First-principles data

single quintuple layer of Al2SSe2 in the α-In2Se3 type with Se-Al-S-Al-Se atomic sheets from the bottom, relaxed from a polar start, fourfold metal below and sixfold above | r²SCAN+rVV10 (remark: not checked against measurements) | Al-S distance (Al with 4 neighbors) 2.17 Å | Al-Se distance (Al with 4 neighbors) 2.42 Å | Al-Se distance (Al with 6 neighbors) 2.46 Å | Al-S distance (Al with 6 neighbors) 2.60 Å